crystal  case  theory  remark  result
amorphous In-Ga-Zn oxide (In:Ga:Zn = 4:1:1)  In atom (neighbours O at 2.12, 2.12, 2.15, 2.30, 2.33 and 2.42 Å; nearest metal In at 3.18 Å; 2.7 Å from the defect) at interstitial H (charge +1; as a hydroxyl; nearest metals In at 2.6 Å, Zn at 2.6 Å, In at 2.7 Å, In at 2.8 Å and Ga at 3.2 Å)  r²SCAN ΔSCF  not checked against measurements; a learned potential made the glass; without the cell's charged background, about 0.2 eV higher per unit of positive charge  In 3d core-level binding energy shift relative to the In average in the defect-free film 0.53 eV
amorphous indium gallium zinc oxide with an atomic ratio of In:Ga:Zn = 1:1:2  In atom (neighbours O at 2.04, 2.09, 2.14, 2.22 and 2.27 Å; nearest metal Ga at 2.99 Å; 2.83 Å from the defect) at interstitial H (charge +1; as a hydroxyl; nearest metals In at 2.5 Å, In at 2.6 Å, Zn at 2.7 Å, In at 2.8 Å and Zn at 2.8 Å)  LAK ΔSCF on r²SCAN geometries  not checked against measurements; a learned potential made the glass; without the cell's charged background, about 0.2 eV higher per unit of positive charge  In 3d core-level binding energy shift relative to the In average in the defect-free film 0.26 eV
a-InGaZnO₄ at a low density of 5.24 g/cm³  In atom (with a share of the trapped electrons; neighbours O at 2.16, 2.19, 2.35 and 2.44 Å; nearest metal In at 2.97 Å; 4.5 Å from the defect) at interstitial H (charge -1; as a hydroxyl; nearest metals Zn at 2.5 Å, In at 2.7 Å, Zn at 2.7 Å, Ga at 3.0 Å and Zn at 3.2 Å)  HSE06 ΔSCF on r²SCAN geometries  not checked against measurements; a learned potential made the glass; metals trap two of the electrons, and in HSE06 such forms are almost never as stable as charge +1; includes a lasting rearrangement of the glass; without the cell's charged background, about 0.2 eV higher per unit of positive charge  In 3d core-level binding energy shift relative to the In average in the defect-free film -0.68 eV
amorphous InZnO_x (In/Zn = 2/1)  In atom (with a share of the trapped electrons; neighbours O at 2.20, 2.21, 2.26 and 2.32 Å; nearest metal In at 3.08 Å; 5.86 Å from the defect) at interstitial H (charge -1; as a hydroxyl; nearest metals Zn at 2.6 Å, In at 2.7 Å, In at 2.8 Å, Zn at 2.9 Å and In at 3.1 Å)  HSE06 ΔSCF on r²SCAN geometries  not checked against measurements; a learned potential made the glass; it may ionize in a larger cell; metals trap two of the electrons, and in HSE06 such forms are almost never as stable as charge +1; without the cell's charged background, about 0.2 eV higher per unit of positive charge  In 3d core-level binding energy shift relative to the In average in the defect-free film -0.26 eV
amorphous indium gallium zinc oxide with an atomic ratio of In:Ga:Zn = 10:1:1  In atom (neighbours O at 2.10, 2.14, 2.18 and 2.27 Å; H at 1.90 Å; nearest metal In at 3.27 Å; 1.9 Å from the defect) at an O vacancy holding one H (charge +1; as H on metal; the missing O was bonded to 3 In; nearest metals In at 2.1 Å, In at 2.2 Å, In at 2.3 Å, In at 3.5 Å and In at 3.8 Å)  HSE06 ΔSCF on r²SCAN geometries  not checked against measurements; a learned potential made the glass; without the cell's charged background, about 0.2 eV higher per unit of positive charge  In 3d core-level binding energy shift relative to the In average in the defect-free film 0.47 eV
amorphous indium gallium zinc oxide with an atomic ratio of In:Ga:Zn = 2:1:1  In atom (neighbours O at 2.10, 2.15, 2.19, 2.38 and 2.56 Å; H at 1.90 Å; nearest metal In at 3.02 Å; 1.9 Å from the defect) at interstitial H (charge -1; as H on metal; nearest metals In at 1.9 Å, In at 2.0 Å, Ga at 3.2 Å, Ga at 3.3 Å and In at 3.3 Å)  r²SCAN ΔSCF  not checked against measurements; a learned potential made the glass; usually not the lowest form at this charge; without the cell's charged background, about 0.2 eV higher per unit of positive charge  In 3d core-level binding energy shift relative to the In average in the defect-free film 0.31 eV
amorphous HfO2 on amorphous InGa3Zn2O8  In atom (bonded to 4 O at 2.06 to 2.49 Å and 1 N at 2.17 Å; bonded to the added N; 6.0 Å into the amorphous InGa3Zn2O8 from the interface) at an O vacancy with added N (charge 0; spin moment 1 μB; 6.4 Å into the amorphous InGa3Zn2O8 from the interface) in a stack  r²SCAN ΔSCF on HSE06 geometries  atoms' shifts narrowly missed their lab check; one small model of the interface; the mean of any spin-split line  In 3d chemical shift from the average binding energy in the bulk-like region of the amorphous InGa₃Zn₂O₈ in the absence of the defect 0.00 eV
bixbyite indium(III) oxide  Ti on the In site, charge +1, on the In site with 6 O at 2.13 to 2.23 Å, atom: In with 6 O at 2.16 to 2.28 Å, 3.4 Å from the defect  PBEsol ΔSCF on r²SCAN geometries  such values missed their lab check, which had only other elements  indium 3d core-electron binding energy minus its value at the same site in the defect-free lattice 0.38 eV; In 3d core-level shift with respect to the site-averaged pristine bulk value 0.34 eV
In-terminated InP(001)/HfO₂ heterostructure  In atom (bonded to 1 H at 1.72 Å, 1 O at 2.16 Å and 2 P at 2.55 to 2.56 Å; 0.5 Å into the InP from the interface) in a stack  r²SCAN ΔSCF on HSE06 geometries  atoms' shifts narrowly missed their lab check; one small model of the interface  In 3d XPS peak shift toward higher binding energy from the average position inside the InP 0.16 eV
amorphous indium gallium zinc oxide with an atomic ratio of In:Ga:Zn = 2:2:1  In atom (with a share of the trapped electrons; neighbours O at 2.17, 2.18, 2.20, 2.29 and 2.34 Å; nearest metal In at 2.83 Å; 4.95 Å from the defect) at interstitial H (charge -1; as a hydroxyl; nearest metals Ga at 2.4 Å, Zn at 2.4 Å, Ga at 2.6 Å, In at 2.8 Å and Zn at 2.9 Å)  HSE06 ΔSCF on r²SCAN geometries  not checked against measurements; a learned potential made the glass; it may ionize in a larger cell; metals trap two of the electrons, and in HSE06 such forms are almost never as stable as charge +1; without the cell's charged background, about 0.2 eV higher per unit of positive charge  In 3d core-level binding energy shift relative to the In average in the defect-free film -0.20 eV
amorphous indium gallium zinc oxide with an atomic ratio of In:Ga:Zn = 2:1:2  In atom (with a share of the trapped electrons; neighbours O at 2.17, 2.24, 2.24 and 2.30 Å; nearest metal Zn at 2.71 Å; 3.9 Å from the defect) at interstitial H (charge -1; as a hydroxyl; nearest metals In at 2.6 Å, Zn at 2.7 Å, In at 2.7 Å, In at 2.7 Å and In at 2.8 Å)  HSE06 ΔSCF on r²SCAN geometries  not checked against measurements; a learned potential made the glass; it may ionize in a larger cell; metals trap two of the electrons, and in HSE06 such forms are almost never as stable as charge +1; includes a lasting rearrangement of the glass; without the cell's charged background, about 0.2 eV higher per unit of positive charge  In 3d core-level binding energy shift relative to the In average in the defect-free film -0.94 eV
amorphous In-Ga-Zn oxide (In:Ga:Zn = 1:2:1)  In atom (neighbours O at 2.06, 2.12, 2.18, 2.31 and 2.63 Å; H at 1.76 Å; nearest metal Ga at 3.12 Å; 1.76 Å from the defect) at an O vacancy holding two H (charge +2; as one H on metal and a hydroxyl; the missing O was bonded to 2 In, 1 Ga and 1 Zn; nearest metals Zn at 2.0 Å, Ga at 2.1 Å, In at 2.5 Å, In at 2.9 Å and Ga at 3.2 Å)  r²SCAN ΔSCF  not checked against measurements; a learned potential made the glass; without the cell's charged background, about 0.2 eV higher per unit of positive charge  In 3d core-level binding energy shift relative to the In average in the defect-free film 0.09 eV